Cl-terminated Si(001)-(2×1) except at the reaction site, reaction GeH2(g) → GeH2* (addition to dangling bonds; the Ge atom bridges the two sites) at the two atoms of one dimer (bare Ge and bare Ge), 2.36 nm² cell; HSE06-D3(BJ)//r2SCAN+rVV10 (remark: not checked against measurements); reaction energy (from the separated reactants to the product) -2.88 eV
acetylacetone (enol) adsorbed on α-quartz SiO2(0001) with 9.7 geminal silanols per nm², coverage 0.70 per nm², intact; rev-vdW-DF2//r2SCAN+rVV10 (remark: the same calculation in r2SCAN+rVV10 missed its lab check); adsorption energy (negative if bound) -0.60 eV
ZnGaInO4 in P2/m, #10, substitutional Rh on the Ga site (RhGa), Ga and Zn ordered in rows, charge +1, spin 1/2, about Cs symmetry, nucleus: O with 1 Rh at 1.86 Å and 2 Zn at 2.06 Å, 1.86 Å from the atom with the most spin; hybrid DFT (HSE06); isotropic ¹⁷O hyperfine coupling a -10.9 MHz; axial ¹⁷O hyperfine coupling b (A∥ = a + 2b) -21.4 MHz; quadrupole coupling eQVzz/h of ¹⁷O -9.27 MHz; field-gradient asymmetry η 0.64; net spin on the atom (in its Voronoi cell) 0.106 electrons; net s spin on the atom (in its PAW sphere) 0.002 electrons
c-Si, Al-Au pair (AlSi–AuSi), net spin 2 μB at charge 0 and 1 μB at charge -1; DD-r2SCAN (remark: the spin is unsure; such values missed their lab check); relaxation energy (charge 0, from the geometry of charge -1) 0.13 eV; Huang Rhys factor (charge 0, from the geometry of charge -1) 8.6; effective phonon energy (charge 0, along the 0/-1 configuration coordinate) 15 meV; relaxation energy (charge -1, from the geometry of charge 0) 0.13 eV; Huang Rhys factor (charge -1, from the geometry of charge 0) 8.8; effective phonon energy (charge -1, along the 0/-1 configuration coordinate) 15 meV
H-covered Ru(0001) (θ = 1 ML, fcc sites), surface Ru atom (bonded to 3 H and 9 Ru, and to Zr of the adsorbate; level with the adsorbate-free surface's top heavy atom) beside intact adsorbed Zr(NMe2)4, coverage 0.99 per nm²; r2SCAN on r2SCAN+rVV10 geometries (remark: partly dissociated, with a bond stretched by over 18%; a bond of the surface opens); Bader charge of Ru (ground state) 0.18 e; Bader charge of Ru (with the core hole, counting its charge) -0.13 e
zinc-blende InP, P-H pair (P_In–H_i), in its lowest form at each charge; DFT (r2SCAN); relaxation volume (charge +1, Fermi level at the valence band top) -2.1 Å³; relaxation volume (charge +1, Fermi level at the conduction band bottom) 11.6 Å³; slope of the formation energy with tensile biaxial strain in the (001) plane (charge +1, Fermi level at the valence band top) 8 meV/%; slope of the formation energy with tensile strain under uniaxial stress along [110] (charge +1, Fermi level at the valence band top, minimum over orientations) -31 meV/%; slope of the formation energy with tensile strain under uniaxial stress along [110] (charge +1, Fermi level at the valence band top, maximum over orientations) 39 meV/%
the reaction Cu(dmap)* → Cu* + dmap* on Cu(111), dmap: 1-dimethylamino-2-propoxide; harmonic transition-state theory on optB88-vdW//rev-vdW-DF2 (remark: the same calculation in rev-vdW-DF2 missed its lab check on barriers); log10 of the forward rate constant in s⁻¹ (200 °C) 7.3; log10 of the forward rate constant in s⁻¹ (300 °C) 8.2; log10 of the forward rate constant in s⁻¹ (400 °C) 8.9; log10 of the backward rate constant in s⁻¹ (300 °C, per site at unit coverages) 10.7
intermediate of the gas-phase reaction Si(OCH3)3(CH2CH2CH3) + Si(NH2)4 → Si(NH2)(OCH3)2(CH2CH2CH3) + Si(NH2)3(OCH3), singlet, with both the old and the new bonds; second reactant: a molecular model of an amino group; surface modeled: silicon nitride; PW6B95-D3(BJ)//ωB97X-D3(BJ) (remark: not checked against measurements); enthalpy at 298 K relative to the separated reactants 37.2 kJ/mol
gas-phase dissociative electron attachment e⁻ + BCl2(NHMe) → BCl2 + NHMe⁻; r2SCAN-D4//ωB97X-D3(BJ) (remark: not checked against measurements); thermochemical threshold energy at 0 K 4.98 eV
layered hexagonal GaN alloyed with Zn and Nb (33.3% and 16.7% of the cation sublattice, respectively), flat layers imposed, stress-free, one quasi-random Ga24Zn16Nb8N48 cell; r2SCAN+rVV10 (remark: not checked against measurements); lattice constant a 3.377 Å; lattice constant c 4.690 Å
an isolated pair of neutral Ar and In atoms, lowest electronic state found, spin-unrestricted; scalar-relativistic r2SCAN; net number of unpaired spins (0.25 Å apart) 1; net number of unpaired spins (0.3 Å apart) 1; net number of unpaired spins (0.35 Å apart) 1; net number of unpaired spins (0.4 Å apart) 1; net number of unpaired spins (0.45 Å apart) 3; net number of unpaired spins (0.5 Å apart) 3
vacuum-separated ZrO2 (100) slab containing 12 cation planes and constructed from the antipolar orthorhombic structure (space group Pbca), indexed on a 10.1 × 5.3 × 5.1 Å cell, bare; one-shot HSE06 on r2SCAN+rVV10 orbitals and geometries (remark: this method missed its lab check; the k-mesh can miss a band edge); ionisation energy (from the bulk band edge, mean of both faces) 8.47 eV
Rh in Fm-3m, #225, isolated [100] nanowire with a diameter of 0.98 nm, made, 21 atoms per repeat, 300 K, current along the wire; DFT (r2SCAN) (remark: not checked against measurements; magnetic here, unlike the bulk, perhaps spuriously; functionals differ widely on its moments); ballistic conductance 11.0 G₀; ballistic conductance per cross-sectional area 1.12 ×10¹⁵ S/m²; ratio to the bulk's ballistic conductance per area 0.472; ratio to the bulk's conductivity (at the same constant relaxation time) 0.150; share of the ballistic conductance in the better-conducting spin channel 51 %
Ru(chd) adsorbed on Al-terminated RuAl(100), chd: 1,3-cyclohexadiene; rev-vdW-DF2; net Bader charge on the adsorbate -1.52 e; work function change on adsorption (one adsorbate per 1.07 nm²) 0.10 eV; highest harmonic wavenumber of the adsorbate 3083 cm-1
the gas-phase dissociative ionization e⁻ + GaFCl → GaF + Cl⁺ + 2 e⁻; r2SCAN-D4//ωB97X-D3(BJ) (remark: not checked against measurements); thermochemical threshold energy at 0 K 15.11 eV
the gas-phase dissociative electron attachment e⁻ + In(NEtMe)2 → In(NEtMe)⁻ + NEtMe; PBE0-D3(BJ)//ωB97X-D3(BJ) (remark: not checked against measurements); thermochemical threshold energy at 0 K 0.41 eV